First-principles data

trigonal V₅Ba₅O₁₄ (space group P3̄m1, #164) by r2SCAN => total magnetic moment per atom 0.3 Bohr magnetons per atom
Bi2Te3 (space group P-3m1) by rev-vdW-DF2 => harmonic average of the effective mass of holes over crystal directions 0.212 m_0 [expt.: Bi2Te3 (R-3m): hole mass = 0.2 m_e (300 K)]
Pb3Sc2O6 (space group I4/mmm) by WC => formation energy from the elements -2.2 eV per atom
Ag3TeSe4 (space group C2/m), C2/m order with 42% unlike pairs by r2SCAN => mean atomic volume 22 Å3/atom